Simulation summary

At the r2SCAN+rVV10 level, initially bare GaAs(110), after adsorbing 8.9 HBr per nm² (1.35 nm² cell) (remark: a rebuilt layer, which a real surface needn't reach; from a provisional projection) shows an initial-state average ICOHP of the back bonds to As left unbroken, for surface Ga that gains 1 added Br neighbors of -5.12 eV and a mean ICOHP of the intact Ga–As back bonds after modification, for surface Ga bonded to 1 added Br of -4.97 eV.